DFT results

According to r2SCAN+rVV10, C6H5NO7PbS (P-1) has an effective mass of holes at 20° to the c-axis of 0.79 m0, a hole effective mass at 26° from the b axis of 6.2 m0 and a hole effective mass at 16° from the normal to the bc plane of 7.9 m0.

According to r²SCAN, Zr6NiS2 (No. 189) has a width of the hyperbolic region of 0.00 eV and a mean ε2 over 800–2500 nm (interband only, no Drude term) of 43.

At the r²SCAN level, Hf4Ru5Sn (No. 123) shows an E_form of -0.74 eV atom⁻¹.

According to r²SCAN, MgCu5Au6 (No. 71) has a mean atomic volume of 14.9 A^3/atom.

At the r2SCAN+U level, ScHfWO6 (No. 102) shows a magnitude of the W spin magnetic moment with spin-orbit coupling of 0.44 μ_B.

At the r²SCAN level, SrCa4Ir (No. 71) shows a mean Bader atomic volume of strontium of 40.3 Å3, a mean Bader atomic volume of calcium of 31.4 Å3 and a mean Bader atomic volume of iridium of 64.3 Å3.

At the r²SCAN level, BaMgAu2Al2 (No. 164) shows a Ba 5p electron count per atom (filled states) of 6.0, a mean energy of the filled barium 5p states measured from the Fermi level of -13.89 eV, an Au 5d electron count per atom (filled states) of 9.7, a mean energy of the filled gold 5d states measured from the Fermi level of -5.31 eV, an Al 3p electron count per atom (filled states) of 2.8 and a mean energy of the filled aluminum 3p states measured from the Fermi level of -2.81 eV.

At the r²SCAN level, Fe6NiPd5 (No. 71) shows a plasma frequency of 6.09 eV, an RMS Fermi velocity of 5.62 ×10⁵ m/s, a λ × ρ_0 of 9.40 ×10⁻¹⁶ Ω m², a plasma frequency along the direction where it is lowest of 6.04 eV, a maximum Drude plasma frequency of 6.19 eV and a resistivity scaling figure of merit ρλ for the best axis of 8.98 ×10⁻¹⁶ Ω m².